First-principles data

reaction of [Ti(OH)4(H2O)2] with C4H6O6 in water to give [Ti(C4H4O6)(OH)2(H2O)2] and 2 H2O, ligand, in any protonation state: L-tartrate | r2SCAN-D4/SMD//B3LYP-D4 with no outer waters (remark: not checked against measurements, and ωB97M-V/SMD's mean absolute error on binding constants is 8.1 log units) | log10 of the equilibrium constant at 25 °C: 10.9
substitution step from [Si(OH)4] + C6H5NO2 to [Si(C6H4NO2)(OH)3] + H2O in water, ligand, in any protonation state: picolinate | LC-ωPBE-D3(BJ)/SMD//B3LYP-D4 with no outer waters (remark: not checked against measurements, and ωB97M-V/SMD's mean absolute error on binding constants is 8.1 log units) | log10 of the equilibrium constant at 25 °C: -3.6
substitution step from [Sn(HO2)(OH)3(H2O)2] + H2O2 to [Sn(HO2)2(OH)2(H2O)2] + H2O in water, ligand, in any protonation state: peroxide | LC-ωPBE-D3(BJ)/SMD//B3LYP-D4 with no outer waters (remark: not checked against measurements, and ωB97M-V/SMD's mean absolute error on binding constants is 8.1 log units) | log10 of the equilibrium constant at 25 °C: -2.2
complexation reaction [B(OH)3] + C3H4O4 → [B(C3H3O4)(OH)2(H2O)] in water, ligand, in any protonation state: malonate | DLPNO-CCSD(T)/CBS//B3LYP-D4 plus ωB97M-V/SMD solvation with no outer waters (remark: not checked against measurements, and ωB97M-V/SMD's mean absolute error on binding constants is 8.1 log units) | log10 of the equilibrium constant at 25 °C: -9.2
formation of [ZrCl4(H2O)2] and H2O from [ZrCl3(OH)(H2O)2], Cl⁻ and H⁺ in aqueous solution | LC-ωPBE-D3(BJ)/SMD//B3LYP-D4 with no outer waters and a literature proton hydration energy (remark: not checked against measurements, and ωB97M-V/SMD's mean absolute error on binding constants is 8.1 log units) | log10 of the equilibrium constant at 25 °C: 4.1
aqueous equilibrium [MoO3(OH)]⁻ + C2H2O4 ⇌ [MoO2(C2O4)(OH)(H2O)]⁻, ligand, in any protonation state: oxalate | PBE0-D3(BJ)/SMD//B3LYP-D4 with 12 explicit outer waters (remark: not checked against measurements, and ωB97M-V/SMD's mean absolute error on binding constants is 1.8 log units) | log10 of the equilibrium constant at 25 °C: 3.2
the aqueous equilibrium [Hf(OH)4(H2O)2] + C2H4O3 ⇌ [Hf(C2H2O3)(OH)2(H2O)3] + H2O, ligand, in any protonation state: glycolate | r2SCAN-D4/SMD//B3LYP-D4 with no outer waters (remark: not checked against measurements, and ωB97M-V/SMD's mean absolute error on binding constants is 8.1 log units) | log10 of the equilibrium constant at 25 °C: 5.7
the aqueous equilibrium [WO2(OH)2(H2O)2] + C2H2O4 ⇌ [WO(C2O4)(OH)2(H2O)] + 2 H2O, ligand, in any protonation state: oxalate | LC-ωPBE-D3(BJ)/SMD//B3LYP-D4 with no outer waters (remark: not checked against measurements, and ωB97M-V/SMD's mean absolute error on binding constants is 8.1 log units) | log10 of the equilibrium constant at 25 °C: 5.7
aqueous equilibrium [Si(C6H4O2)(OH)3]⁻ + C6H6O2 ⇌ [Si(C6H4O2)2(OH)]⁻ + 2 H2O, ligand, in any protonation state: catecholate | ωB97M-V/SMD//B3LYP-D4 with 12 explicit outer waters (remark: not checked against measurements, and ωB97M-V/SMD's mean absolute error on binding constants is 1.8 log units) | log10 of the equilibrium constant at 25 °C: 2.9 | standard Gibbs energy of reaction at 25 °C: -16.5 kJ/mol
the aqueous equilibrium [PtCl4(OH)2]²⁻ + Cl⁻ + H⁺ ⇌ [PtCl5(OH)]²⁻ + H2O | r2SCAN-D4/SMD//B3LYP-D4 with 12 explicit outer waters (remark: not checked against measurements, and ωB97M-V/SMD's mean absolute error on binding constants is 1.8 log units) | log10 of the equilibrium constant at 25 °C: 0.7
substitution step from [MoO2(OH)2(H2O)] + C6H6O2 to [MoO2(C6H5O2)(OH)(H2O)] + H2O in water, ligand, in any protonation state: catecholate | PBE0-D3(BJ)/SMD//B3LYP-D4 with 12 explicit outer waters (remark: not checked against measurements, and ωB97M-V/SMD's mean absolute error on binding constants is 1.8 log units) | log10 of the equilibrium constant at 25 °C: 7.0
the aqueous equilibrium [Hf(OH)4(H2O)2] + C3H4O4 ⇌ [Hf(C3H2O4)(OH)2(H2O)3] + H2O, ligand, in any protonation state: malonate | PBE0-D3(BJ)/SMD//B3LYP-D4 with no outer waters (remark: not checked against measurements, and ωB97M-V/SMD's mean absolute error on binding constants is 8.1 log units) | log10 of the equilibrium constant at 25 °C: 8.8
aqueous 1:1 reaction between [Ge(OH)6]²⁻ and neutral C6H6O2 yielding [Ge(C6H4O2)(OH)4]²⁻ with loss of 2 H2O, ligand, in any protonation state: catecholate | ωB97M-V/SMD//B3LYP-D4 with 12 explicit outer waters (remark: not checked against measurements, and ωB97M-V/SMD's mean absolute error on binding constants is 1.8 log units) | log10 of the equilibrium constant at 25 °C: 9.9 | standard Gibbs energy of reaction at 25 °C: -56.4 kJ/mol
aqueous equilibrium [MoO3(OH)]⁻ + C2H4O2 ⇌ [MoO3(C2H3O2)(H2O)]⁻, ligand, in any protonation state: acetate | ωB97M-V/SMD//B3LYP-D4 with 12 explicit outer waters (remark: not checked against measurements, and ωB97M-V/SMD's mean absolute error on binding constants is 1.8 log units) | log10 of the equilibrium constant at 25 °C: -0.4 | standard Gibbs energy of reaction at 25 °C: 2.3 kJ/mol
the aqueous equilibrium [Zr(OH)2(H2O)6]²⁺ + C5H8O2 ⇌ [Zr(C5H7O2)(OH)(H2O)4]²⁺ + 3 H2O, ligand, in any protonation state: acetylacetonate | r2SCAN-D4/SMD//B3LYP-D4 with 12 explicit outer waters (remark: not checked against measurements, and ωB97M-V/SMD's mean absolute error on binding constants is 1.8 log units) | log10 of the equilibrium constant at 25 °C: 8.6
aqueous conversion of TaO(OH)3(H2O)2, NO3⁻ and H⁺ into Ta(NO3)(OH)4(H2O) plus H2O, ligand, in any protonation state: nitrate | LC-ωPBE-D3(BJ)/SMD//B3LYP-D4 with no outer waters and a literature proton hydration energy (remark: not checked against measurements, and ωB97M-V/SMD's mean absolute error on binding constants is 8.1 log units) | log10 of the equilibrium constant at 25 °C: 4.5